1. K$_4$AuI$_2$Cl in Imma: PET-OMAD-S (machine-learned potential) shear modulus (Hill average) 6.35 GPa, Young's modulus (Hill average) 16.60 GPa, highest zone-centre vibration of the computed cell 134.9 cm⁻¹, energy relative to the P-1 order -6.432 meV/atom, Poisson's ratio (Hill average) 0.307, longitudinal speed of sound in a polycrystal 2.552 km/s